First-principles data

orthorhombic Fe3O4 (Amm2), Ni_Fe (site 1 of 2), 1 in 18 / r2SCAN+rVV10 (remark: doubtful: it includes the strain energy of another functional's geometry) / substitution energy E_sub: 0.64 eV
orthorhombic NiS2 (100) (Pnnm), 4.5 Å film / LDA / theoretical band-gap energy: 0.00 eV; vs observed: bulk NiS2 (vaesite, Pa-3): band gap = 0.3 eV (300 K, approximate value)
B11 TiAg (P4/nmm), Mn substituting for Ti, 1 in 16 / r²SCAN / electronic density of states near the Fermi level (within about 0.4 eV): 0.535 states/eV per atom / spin polarization near the Fermi level: 12.72 % / cell spin magnetic moment: 4.173 μ_B / highest spin moment of any atom: 3.906 μ_B
MoRh2Al (P4/mmm), (110) surface, 6.0 Å film / v2-sregTM / electron work function: 4.70 eV
trigonal C3Hf2Zr (P-3m1), V_Zr[0], 36-atom cell, from the pure elements / PET-OMAD-S (machine-learned potential) / formation enthalpy: 9.44 eV
tetragonal In2Ir2Sr (I4/mmm) / r²SCAN / cell parameter a: 4.505 Å / lattice parameter c: 11.07 Å / theoretical density: 10.37 g/cc / average nearest-neighbor distance ⟨dNN⟩: 2.746 Å / shortest interatomic distance: 2.424 Å
Rb2NiCl5 (I4mm), (100) surface, 14.1 Å film / HISS / magnetic moment: 0.12 μ_B/atom
tetragonal In3Sc2Sr (101) (P4/mmm), 10.4 Å film / HSE06 (remark: doubtful: it includes the strain energy of another functional's geometry) / specific surface energy: 0.93 J/m2
trigonal GeLa3S2 (11-20) (P-3m1), 4.2 Å film / PBEsol / electron work function: 2.64 eV
orthorhombic Br3CsK2 (010) (Immm), 10.3 Å film / TASK (remark: doubtful) / theoretical band-gap energy: 6.16 eV
tetragonal Br5InTl4 (110) (I4/m), 14.6 Å film / r²SCAN / electron affinity: 2.73 eV
triclinic AsMnS2Se2 (P-1) / r2SCAN+rVV10 / theoretical density: 4.689 g/cc / average nearest-neighbor distance ⟨dNN⟩: 2.395 Å / cell parameter a: 6.155 Å / unit-cell parameter b: 6.959 Å / lattice parameter c: 7.025 Å / avg. distance from Se to its 3 NNs: 2.515 Å
orthorhombic ordered Ga0.25Al0.75P0.25As0.75 (Pmm2) / PBEsol0 / theoretical maximum gap around the Fermi energy: 2.579 eV / theoretical energy separation between the highest filled and lowest empty states: 2.579 eV
D024 TiPd3 (P63/mmc), Sn substituting for Ti (site 2 of 2), 1 in 12 / r2SCAN-L / electronic density of states near the Fermi level (within about 0.4 eV): 0.456 states/eV per atom
BaRh2In5 (Immm), (010) surface, 7.8 Å film / r²SCAN / average nearest-neighbor distance ⟨dNN⟩: 2.734 Å / separation of the film's two opposite outermost atomic planes: 6.753 Å / shortest interatomic distance: 2.562 Å
cubic Au2GaMn (110) (Fm-3m), 6.7 Å film / PBEsol / electron work function: 4.65 eV
tetragonal Si2V2W (P4/mbm) / TM (remark: doubtful: it includes the strain energy of another functional's geometry) / ΔEf: -0.51 eV per atom
trigonal In6MgSn2 (P-3m1) / SevenNet-0 (machine-learned potential) (remark: doubtful: it relaxed to a cell whose proportions differ from the given one's by over 8%) / ΔEf: -0.01 eV per atom
Ba5Ge2Bi (I4/mcm), neutral Ge vacancy, 32-atom cell / PBEsol / electronic density of states near the Fermi level (within about 0.4 eV): 0.680 states/eV per atom
cubic CuHfIrSc (110) (F-43m), 9.1 Å film / r²SCAN / electron work function: 3.84 eV
monoclinic ordered Ga0.625Al0.375As0.25Sb0.75 (Pm), Sb_Ga[0] (site 5 of 5), 32-atom cell, from the pure elements / r²SCAN (remark: doubtful) / formation enthalpy: 1.69 eV
orthorhombic ordered NbAs0.375P0.625 (Cmm2), V_As[0] (site 1 of 2), 32-atom cell, from the pure elements / PET-MAD-S 1.6 (machine-learned potential) / formation enthalpy: 3.56 eV
orthorhombic MgSiYb (Pnma) / r2SCAN+rVV10 / electronic density of states near the Fermi level (within about 0.4 eV): 4.778 states/eV per atom
Al2H2Sr, film, in (11-20) orientation,, about 14 Å thick, with F for the outermost H / PBEsol / electronic density of states near the Fermi level (within about 0.2 eV): 0.249 states/eV per atom